| Crystal | Space group | System | Functional | Remark | Result |
|---|---|---|---|---|---|
| CuNiO2 | C2/m | spins parallel | GGA-PBEsol | - | DOS within ~0.4 eV of E_F 0.397 states/eV per atom; spin polarization near the Fermi level 50.64 %; largest local magnetic moment (spin contribution) 1.078 μB |
| Mg3Y2CuAu | C2 | Amm2 order | MGGAC | - | DOS within ~0.4 eV of E_F 0.567 states/eV per atom |
| Ni2PdFe2Mn | #47 | - | GGA-PBEsol | - | DOS within ~0.4 eV of E_F 0.965 states/eV per atom; largest local magnetic moment (spin contribution) 2.902 μB |
| MnB4 | Immm | spins 120° spiral | GGA-PBEsol | - | DOS within ~0.4 eV of E_F 0.180 states/eV per atom; largest local magnetic moment (spin contribution) 0.552 μB; ΔE vs. the calculation with initially parallel spins -6.001 meV per Mn atom |
| GaCo6Fe5 | #65 | strained +1.5% in shear between [001] and [010] | HSE | - | DOS within ~0.4 eV of E_F 0.134 states/eV per atom; spin polarization near the Fermi level 79.90 %; largest local magnetic moment (spin contribution) 3.248 μB |
| AlMo5Nb6 | #71 | - | SOGGA11 | - | DOS within ~0.4 eV of E_F 0.643 states/eV per atom |
| CuCo3CaB | #191 | +1.5% equibiaxial strain in (0001) | GGA-PBEsol | - | DOS within ~0.4 eV of E_F 1.120 states/eV per atom; spin polarization near the Fermi level -61.79 %; largest local magnetic moment (spin contribution) 0.886 μB; strain-induced change in total energy 3.291 meV atom⁻¹; direction-averaged in-plane stress σ_ip (positive for tension) 2.724 GPa |
| CrAgF5 | #71 | FM spin arrangement | GGA-PBEsol | doubtful: the average over energy may be far from the value at the Fermi level itself, and can even change the other way | DOS within ~0.4 eV of E_F 0.604 states/eV per atom |
| ordered Hf0.5Zr0.5N | #12 | (001)-plane biaxial strain: +1%, cell clamped out of plane | GGA-PBEsol | - | DOS within ~0.4 eV of E_F 0.315 states/eV per atom; strain-induced change in total energy 4.407 meV atom⁻¹; direction-averaged in-plane stress σ_ip (positive for tension) 6.243 GPa |
| Ag2Ba | #74 | lattice fixed to that of BaZn2 | GGA-PBEsol | - | DOS within ~0.4 eV of E_F 0.456 states/eV per atom; Hill shear modulus 18.68 GPa; Hill-averaged Young's modulus 50.98 GPa; VRH Poisson's ratio 0.364; longitudinal sound velocity v_l (polycrystalline) 3.305 km s⁻¹; transverse acoustic velocity v_T in polycrystalline form 1.526 km s⁻¹ |
| ZrB12 | Fm-3m | +1% biaxial strain in the (001) plane | r²SCAN | - | DOS within ~0.4 eV of E_F 0.097 states/eV per atom; strain-induced change in total energy 2.566 meV atom⁻¹; direction-averaged in-plane stress σ_ip (positive for tension) 5.219 GPa |
| ReHfSe3Te | #6 | - | r²SCAN | - | DOS within ~0.4 eV of E_F 0.543 states/eV per atom |